Calculations on CsCl-type RuSi with rSCAN (remark: doubtful: it includes the strain energy of another functional's geometry) yield a formation energy of -0.61 eV/atom. In the lab, RuSi (phase not stated) shows a formation enthalpy of -84.098 kJ/mol.